Simulation summary

Compound  Space group  Theory  Average Bader volume of Hg [Å³]  Average Bader volume of In [Å³]  Average Bader volume of As [Å³]  Average Bader volume of S [Å³]  Average Bader volume of Cl [Å³]
Hg3InAsSCl4  P63mc  r2SCAN+rVV10  27.8  16.3  26.9  26.8  30.6